| Formula | System | Theory | Remark | Co 2p3/2 chemical shift referenced to the substrate's own Co 2p3/2 line [eV] |
|---|---|---|---|---|
| bare Co(0001) | surface Co atom (bonded to 9 Co, and to 2 C of the adsorbate; 0.2 Å above the adsorbate-free surface's top heavy atom) beside the adsorbed product of the step ZnEt* → Zn* + Et* (earlier: ZnEt2 dissociates at its bond to Et), coverage 1.19 per nm² | RPBE ΔSCF on r²SCAN+rVV10 geometries | its lab check passed, but had no case like this; the product may have lower forms; about the mean of a spin-split line | -0.14 |